Simulation summary

Q: What does r2SCAN+U give for PuTl3Na3I8 [R-3m, #166]?
A: The nearest-neighbour Na–I distance is 3.25 Å, the nearest-neighbour Pu–I distance is 3.26 Å and the nearest-neighbour Tl–I distance is 3.52 Å.

Task: estimate the DFT (r2SCAN) result for Zr4C2BiS [P-6m2, #187].
Answer: nearest-neighbour Zr–C distance 2.33 Å, nearest-neighbour Zr–S distance 2.69 Å and nearest-neighbour Zr–Bi distance 3.13 Å

Q: What does DFT (r2SCAN) give for Rh5CoFe6 [Immm, #71]?
A: The nearest-neighbour Fe–Co distance is 2.52 Å and the nearest-neighbour Fe–Rh distance is 2.55 Å.

Q: What does DFT (r2SCAN) give for RbNaPtH6 [P312]?
A: The nearest-neighbour Pt–H distance is 1.63 Å, the nearest-neighbour Na–H distance is 2.29 Å and the nearest-neighbour Rb–H distance is 2.76 Å.

Task: estimate the r2SCAN+rVV10 result for NpAgBr6 [C2/m, #12].
Answer: nearest-neighbour Ag–Br distance 2.65 Å and nearest-neighbour Np–Br distance 2.68 Å

Task: estimate the DFT (r2SCAN) result for neodymium lithium tetraphosphate [C2/c, #15].
Answer: nearest-neighbour P–O distance 1.48 Å, nearest-neighbour Li–O distance 1.95 Å and nearest-neighbour Nd–O distance 2.39 Å

Task: estimate the r2SCAN+rVV10 result for Cu2Se [C2/m].
Answer: nearest-neighbour Cu–Se distance 2.41 Å and shortest Cu–Cu bond length 2.47 Å

Q: What does DFT (r2SCAN) give for MoSc8 [I4/mmm, #139]?
A: The shortest Sc–Sc bond length is 2.95 Å and the nearest-neighbour Sc–Mo distance is 3.00 Å.

Task: estimate the DFT (r2SCAN) result for Hf2Ti [Pnma].
Answer: nearest-neighbour Hf–Ti distance 2.85 Å

Q: What does DFT (r2SCAN) give for ZnNaK2H5 [I4/mcm, #140]?
A: The nearest-neighbour Zn–H distance is 1.63 Å, the nearest-neighbour Na–H distance is 2.62 Å and the nearest-neighbour K–H distance is 2.64 Å.

Task: estimate the DFT (r2SCAN) result for InPt9Mn2 [P4/mmm, #123].
Answer: nearest-neighbour Mn–Pt distance 2.75 Å, shortest Pt–Pt bond length 2.75 Å and nearest-neighbour Pt–In distance 2.79 Å

Q: What does r2SCAN+rVV10 give for C11H9F3N4O2 [P-1, #2]?
A: The nearest-neighbour H–N distance is 1.02 Å, the nearest-neighbour C–H distance is 1.08 Å, the nearest-neighbour O–N distance is 1.23 Å, the nearest-neighbour C–N distance is 1.33 Å, the nearest-neighbour C–F distance is 1.34 Å and the shortest C–C bond length is 1.37 Å.

Task: estimate the DFT (r2SCAN) result for Sr2Zn2Ga [C2/m].
Answer: shortest Zn–Zn bond length 2.57 Å, nearest-neighbour Zn–Ga distance 2.64 Å and nearest-neighbour Sr–Zn distance 3.20 Å

Task: estimate the r2SCAN+rVV10 result for CdNaFrS2 [I-4m2, #119].
Answer: nearest-neighbour Cd–S distance 2.64 Å, nearest-neighbour Na–S distance 2.64 Å and nearest-neighbour Fr–S distance 3.79 Å

Q: What does DFT (r2SCAN) give for YV2Ru2 [I4/mmm]?
A: The nearest-neighbour V–Ru distance is 2.43 Å and the nearest-neighbour Y–Ru distance is 3.19 Å.

Q: What does r2SCAN+rVV10 give for C6H14N8O10S [C2/c, #15]?
A: The nearest-neighbour H–O distance is 0.98 Å, the nearest-neighbour H–N distance is 1.02 Å, the nearest-neighbour C–O distance is 1.22 Å, the nearest-neighbour C–N distance is 1.30 Å and the nearest-neighbour O–S distance is 1.47 Å.

Q: What does DFT (r2SCAN) give for Y2RhPt3In2 [P3m1]?
A: The nearest-neighbour Rh–In distance is 2.72 Å, the nearest-neighbour Pt–In distance is 2.75 Å, the nearest-neighbour Y–Pt distance is 2.97 Å and the nearest-neighbour Y–Rh distance is 2.97 Å.

Q: What does r2SCAN+U give for iron(III) oxyfluoride [P42/m, #84]?
A: The nearest-neighbour Fe–O distance is 1.89 Å and the nearest-neighbour Fe–F distance is 2.09 Å.

Task: estimate the DFT (r2SCAN) result for PtMo12Ge3 [Pmmm, #47].
Answer: shortest Mo–Mo bond length 2.42 Å, nearest-neighbour Mo–Ge distance 2.76 Å and nearest-neighbour Mo–Pt distance 2.78 Å

Task: estimate the r2SCAN+U+rVV10 result for V3P4O14 [P-1, #2].
Answer: nearest-neighbour P–O distance 1.46 Å and nearest-neighbour V–O distance 1.85 Å

Task: estimate the r2SCAN+rVV10 result for Bi4U3 [I-43d, #220].
Answer: nearest-neighbour U–Bi distance 3.23 Å

Q: What does DFT (r2SCAN) give for TlK6F12 [R-3, #148]?
A: The shortest F–F bond length is 1.98 Å, the nearest-neighbour Tl–F distance is 2.18 Å and the nearest-neighbour K–F distance is 2.59 Å.

Q: What does DFT (r2SCAN) give for Rh2Ru3La8 [C2/m, #12]?
A: The nearest-neighbour La–Ru distance is 2.73 Å and the nearest-neighbour La–Rh distance is 2.84 Å.

Task: estimate the r2SCAN+rVV10 result for AgCuBa3 [C2/m, #12].
Answer: shortest Cu–Cu bond length 2.43 Å, shortest Ag–Ag bond length 3.06 Å, nearest-neighbour Ba–Cu distance 3.13 Å and nearest-neighbour Ba–Ag distance 3.38 Å

Q: What does r2SCAN+rVV10 give for K4CuAgSb2 [C2/m]?
A: The nearest-neighbour Cu–Sb distance is 2.50 Å, the nearest-neighbour Ag–Sb distance is 2.68 Å and the nearest-neighbour K–Sb distance is 3.54 Å.

Q: What does DFT (r2SCAN) give for Zn8Pt6Mg [R-3, #148]?
A: The nearest-neighbour Pt–Zn distance is 2.50 Å and the nearest-neighbour Mg–Pt distance is 2.63 Å.

Q: What does r2SCAN+rVV10 give for Bi5O7I [Ibca, #73]?
A: The nearest-neighbour Bi–O distance is 2.12 Å and the nearest-neighbour O–I distance is 3.50 Å.

Q: What does r2SCAN+rVV10 give for Sr2CeS4 [Pbam]?
A: The nearest-neighbour Ce–S distance is 2.66 Å and the nearest-neighbour Sr–S distance is 2.97 Å.

Q: What does DFT (r2SCAN) give for Au2Cu3Ni2 [C2/m, #12]?
A: The shortest Ni–Ni bond length is 2.54 Å, the nearest-neighbour Cu–Au distance is 2.60 Å and the shortest Cu–Cu bond length is 2.60 Å.

Q: What does r2SCAN+rVV10 give for C6H6CdINO3 [P-1]?
A: The nearest-neighbour H–I distance is 2.60 Å.

Q: What does DFT (r2SCAN) give for Cu7P12S9Cl7 [P63mc, #186]?
A: The nearest-neighbour P–S distance is 2.08 Å, the nearest-neighbour Cu–P distance is 2.13 Å and the nearest-neighbour Cu–Cl distance is 2.26 Å.

Q: What does DFT (r2SCAN) give for Al5Ni2Ta [I4/mmm, #139]?
A: The nearest-neighbour Ni–Al distance is 2.40 Å and the nearest-neighbour Ta–Al distance is 2.79 Å.